Computed values

We ran HSE06 on a normal Si-Si bond near the SiO2/Si0.25Ge0.75(001) interface (relaxed Si0.25Ge0.75) (0.7 Å into the Si0.25Ge0.75 from interface 2, total charge 0, reaction: Si-Si + NH3 → Si-NH2 + H-Si) (remark: one path at one site in one model; an end point may not be fully relaxed; the path dips below its start; not checked against measurements) and found that its energy change from the isolated neutral site and gaseous NH3 to the initial state is 0.77 eV. We ran HISS on a regular Si-O bond near the interface of monoclinic HfO2(001) on amorphous SiO2 (0.6 Å into the amorphous SiO2 from interface 1, total charge 0, reaction: Si-O + NH3 → Si-NH2 + H-O) (remark: one path at one site in one model; the bonds that change differ from those named; not checked against measurements) and found that its energy change from the isolated neutral site and gaseous NH3 to the initial state is -0.05 eV, its TS energy referenced to the separated reactants, neutral site and gas-phase NH3 is 1.77 eV and its final-state energy on the reaction path, measured from the unreacted neutral site and isolated NH3 is 0.35 eV.